First-principles data

nitrogen at the (0001)/(0001) ruthenium–titanium coincidence interface (solute coverage 1 atom per 1.01 nm², 16:13 coincidence cell, 13.9° rotation, Ti strained 2.2% and 2.2%) was studied in DFT-r2SCAN (remark: this method missed its lab check; an idealized interface, with no sites tried inside the Ti; the conductor would break within itself first), where its solute-induced change in the work of separation per solute atom in the Rice-Wang model, solute on the Ru side after fracture (negative = embrittling) equals 0.77 eV and its W_sep(segregated) − W_sep(clean), solute on the Ru free surface equals 0.12 J m-2.
nitrogen atom occupying an interstitial hole at the Σ3 (112)[1-10] symmetric tilt CSL boundary in CsCl-structure RhAl (solute coverage of one atom per 0.87 nm²) was studied in RPBE (remark: not checked against measurements), where its change in Griffith work of interfacial separation per solute atom (Rice-Wang, negative if embrittling), solute at the energetically preferred site on either fracture surface equals -0.65 eV.
interstitial O at the coincidence interface of Si-terminated NiSi2(111) with Ta-terminated WC-type TaN(0001) (one solute atom per 0.88 nm², matched at 7:12 surface cells, rotated by 10.9°, TaN strained by -1% and -1%) was studied in RPBE (remark: the same calculation in r2SCAN missed its lab check; an idealized interface, with no sites tried inside the TaN; the conductor would break within itself first), where its change in ideal work of separation per segregant atom, Rice-Wang thermodynamic model, segregant on the NiSi2 fracture surface (negative if embrittling) equals 0.49 eV.
W at the coincidence interface of Mo(110) with TiN(001) (one solute atom per 0.84 nm², matched at 12:10 surface cells, rotated by 26.2°, TiN strained by -1.9% and -4.1%) was studied in RPBE (remark: the same calculation in r2SCAN missed its lab check; an idealized interface, with no sites tried inside the TiN; the fracture surfaces are metastable), where its change in ideal work of separation per segregant atom, Rice-Wang thermodynamic model, segregant on the TiN fracture surface (negative if embrittling) equals 5.21 eV.
interstitial B at the (211) twin boundary in C11b MoSi2 (one solute atom per 0.85 nm²) was studied in DFT-PBEsol (remark: not checked against measurements), where its Rice-Wang change in work of separation per solute atom, solute left in its as-cleaved position (negative if embrittling) equals -0.19 eV.
Mo at the Σ11 (113)[1-10] symmetric tilt grain boundary in fcc Ir (one solute atom per 0.86 nm²) was studied in RPBE (remark: only its sign in r2SCAN was checked against measurements), where its change in Griffith work of interfacial separation per solute atom (Rice-Wang, negative if embrittling), solute at the energetically preferred site on either fracture surface equals 0.04 eV.
O solute at the Σ13 (431)/[-111] symmetrical tilt grain boundary of fcc Cu (solute coverage of one atom per 0.98 nm²) was studied in DFT-PBEsol (remark: only its sign in r2SCAN was checked against measurements), where its Rice-Wang change in work of separation per solute atom, solute left in its as-cleaved position (negative if embrittling) equals -0.62 eV.
interstitial H at the coincidence interface of RuAl(110) with Ti-terminated TiN(111) (one solute atom per 1.64 nm², matched at 13:21 surface cells, rotated by 11.3°, TiN strained by 1.7% and -1.2%) was studied in DFT-r2SCAN (remark: this method missed its lab check; an idealized interface, with no sites tried inside the TiN; the conductor would break within itself first), where its change in ideal work of separation per segregant atom, Rice-Wang thermodynamic model, segregant on the RuAl fracture surface (negative if embrittling) equals -0.48 eV and its change in Griffith work of interfacial separation due to the solute, per unit area, solute on the RuAl free surface after cleavage equals -0.05 J m-2.